First-principles data

zirconium tungstate (ZrW2O8) (space group P-3m1); DFT (LDA) (remark: doubtful: it includes the strain energy of another functional's geometry); formation energy from the elements: -2.69 eV per atom
rock-salt SnTe (space group Fm-3m), V substituting for Sn, 1 in 16; DFT-r2SCAN; total spin moment per cell: 3 μB; largest atomic spin magnetic moment: 2.855 μB
Zr4GaSnC2 (space group P-6m2), (11-20) slab, 5.0 Å thin film; DFT-HSE06 (remark: doubtful); N(E) within ~0.2 eV of E_F: 0.519 states/eV per atom
TaCo2NiSi5 (space group P3m1), (11-20) surface, 5.7 Å film; DFT-PBEsol; N(E) within ~0.2 eV of E_F: 0.558 states/eV per atom